Simulation summary

## CaF2 in Fm-3m, (100) surface, fluorite-type structure, 16.3 Å slab, with a stepped cut in a cell of 3.84 × 7.69 Å, for the F atom 2.47 Å below the outermost atom
DFT (r2SCAN) results
remark: may depend on the slab's thickness
Bader charge: -0.85 e
shortest F-Ca distance: 2.322 Å

## Ruddlesden-Popper Sr₅Ti₄O₁₃ with 2 Ti replaced by Sn per 2 formula units, lowest arrangement found, stress-free, space group Cc, the ideal Ruddlesden-Popper cell's axes a ≤ b
DFT (PBEsol) results
remark: not checked against measurements; functionals disagree on whether it's polar; the cell is polar, so this may be a frozen ferroelectric's response; includes local shifts around the defects
ionic polarization from formal charges: 3.3 μC/cm²

## C in Fd3̄m, no. 227, substitutional Tc (TcC), charge 0, spin 1/2, about D2d symmetry, nucleus: C with 4 C at 1.54 to 1.56 Å, 2.96 Å from the atom with the most spin, mean of 8 alike
DD-PBE0 on HSE06 geometries results
isotropic ¹³C hyperfine coupling a: -1.04 MHz
axial ¹³C hyperfine coupling b (A∥ = a + 2b): 0.66 MHz
net spin on the atom (in its Voronoi cell): 0.000 electrons

## BAs in F-43m, in shear on (110) along [001], other stresses relaxed
DFT (r2SCAN) results
shortest B-As distance (among the unstrained crystal's neighbours, at the highest stress): 1.98 Å
longest B-As distance (among the unstrained crystal's neighbours, at the highest stress): 2.41 Å

## amorphous multicomponent oxide with In, Ga and Zn cations in a mole ratio of 2:3:1, O atom (bonded to 1 In and 2 Ga at 1.82 to 2.11 Å), pristine, quenched model 4
LAK on r²SCAN geometries results
remark: such values missed their lab check; a learned potential made the glass
quadrupole coupling C_Q of ¹⁷O: 4.28 MHz

## Co in P6₃/mmc, no. 194, cleavage fracture on a (0001) plane decorated with Ta_Co substitutional defects, 4.78 Ta atoms/nm² (1 per 4 primitive surface cells), charge-neutral supercell, cleaved between atomic layers 1.98 Å apart
r²SCAN+rVV10 on rescaled PBEsol geometries results
remark: the same calculation in PBEsol missed its lab check
change in the relaxed work of separation per Ta atom (its segregation energy from the crystal to the new surface, negative if it embrittles): 0.04 eV
relative change in the relaxed work of separation (from the pure crystal's): 0.6 %

## tantalum carbide (Ta₂C) in P3̄m1, no. 164, migration of the F interstitial, highest TS for 3D diffusion, F coordination: 4 Ta + 1 C, off-lattice host C
DFT (r2SCAN) results
vibrational energy ħω of F in the fixed host (lowest of three modes): 58 meV
vibrational energy ħω of F in the fixed host (middle of three modes): 67 meV
vibrational energy ħω of F in the fixed host (highest of three modes): 75 meV

## amorphous indium gallium oxide with an atomic In:Ga ratio of 2:1, O atom (bonded to 1 In and 2 Ga; 2.61 Å from the defect) at an O vacancy (charge +2; the missing O was bonded to 4 In; nearest metals In at 2.2 Å, In at 2.4 Å, In at 2.6 Å, In at 2.7 Å and In at 3.5 Å)
DFT (r2SCAN) results
remark: such values missed their lab check; a learned potential made the glass
quadrupole coupling C_Q of ¹⁷O: 4.21 MHz
field-gradient asymmetry η: 0.57

## bare GaN(101̄0), reaction AlCl3(g) → AlCl2* + Cl* (dissociative adsorption; AlCl2 goes to the N atom and Cl to the Ga atom) at two top atoms that face each other across a trough (bare Ga and bare N), in-plane supercell area 1.32 nm²
transition-state theory on RPBE//r²SCAN+rVV10 results
remark: r2SCAN+rVV10 missed its lab check on barriers
log10 of the rate constant of crossing the barrier in s⁻¹ (from the adsorbed state, 700 °C): 11.3
log10 of the rate constant of crossing the barrier in s⁻¹ (from the adsorbed state, 900 °C): 11.4
log10 of the rate constant of crossing the barrier in s⁻¹ (from the adsorbed state, 1100 °C): 11.5

## aqueous oxidation of the Si-Si bond of SiH(OH)-SiH2 in the ring SiH(OH)(SiH2)5 (a cluster model of amorphous silicon) by H2O2, 1 M etchant, +3 explicit H2O, multi-step oxidation
ωB97M-V/SMD//B3LYP-D4 results
remark: this method missed its lab check
electronic energy of the reactant complex relative to the separated reactants: -41.1 kJ/mol
electronic energy of the first transition state relative to the separated reactants (Si-O forms and 3 H transfers): 37.5 kJ/mol
electronic energy of the intermediate relative to the separated reactants (adduct): 15.8 kJ/mol
electronic energy of the second transition state relative to the separated reactants (Si-O forms, Si-Si breaks, O-O breaks and 2 H transfers): 27.3 kJ/mol
electronic energy of the product complex relative to the separated reactants: -560.9 kJ/mol

## α-cristobalite SiO₂(101) slab with single (Q3) silanols at a coverage of 4.9 nm⁻², surface O atom (bonded to H and Si, and to Ga of the adsorbate; donating an H bond to O; 0.3 Å below the adsorbate-free surface's top heavy atom) beside intact adsorbed GaMe2Cl, adsorbed at an areal density of 0.61/nm²
r²SCAN ΔSCF on r²SCAN+rVV10 geometries results
remark: its lab check passed, but had no case like this
core-level O 1s binding energy (from the vacuum level of the adsorbate-free surface, calibrated to one measured line): 539.13 eV
core-level O 1s binding-energy shift (relative to the substrate's own line): 1.16 eV
initial-state part of the O 1s shift (relative to the substrate's own line): 1.11 eV
final-state (screening) part of the O 1s shift (relative to the substrate's own line): 0.05 eV

## gaseous AlCl(NMe2)2, name: chlorobis(dimethylamido)aluminium
G0W0@ωB97X-D3(BJ)//ωB97X-D3(BJ) results
binding energy of occupied level 1 (counted from the highest, with levels of like energy grouped): 8.5 eV

## cuprite Cu₂O, interstitial H (Hᵢ), spin-polarized, total moment 0 μB at charge state +1 and 1 μB at charge state 0, not the lowest-energy structure but a metastable one at charge state +1
hybrid DFT (HSE06) results
mass-weighted displacement ΔQ between the charge states (+1/0): 1.64 amu^½ Å
largest displacement of an atom between the charge states (+1/0): 0.06 Å

## gaseous GeCl2(PH3), name: dichloro(phosphine)germanium
binary-encounter-Bethe (BEB) theory on G0W0 levels//ωB97X-D3(BJ) results
remark: not checked against measurements
total electron-impact ionization cross section at 10 eV: 0.137 Å²
total electron-impact ionization cross section at 12 eV: 1.00 Å²
total electron-impact ionization cross section at 15 eV: 3.47 Å²
total electron-impact ionization cross section at 20 eV: 7.55 Å²
total electron-impact ionization cross section at 30 eV: 12.7 Å²
total electron-impact ionization cross section at 50 eV: 16.0 Å²

## H₂O + Ti(OH)₃(NHTiF₃) → Ti(OH)₃(NH₂) + TiF₃(OH) (in water), 1 molar in pure water, molecules treated as undissociated, explicit solvent omitted
r²SCAN-D4/SMD//B3LYP-D4 results
remark: checked against only a few measurements
Gibbs energy of reaction at 25 °C: -84.1 kJ/mol

## near-interfacial oxygen vacancy in the Al₂SiO₅/GaN(0001) system, 3.3 Å into the amorphous Al2SiO5 from interface 2, the N face, (000-1), of GaN against Al2SiO5, at a site bonded to 1 Al + 1 Si, Fermi level at the VBM of GaN, against O2 molecules
hybrid DFT (HSE06) results
remark: one site in one model; not checked against measurements
formation energy (charge 0): 5.82 eV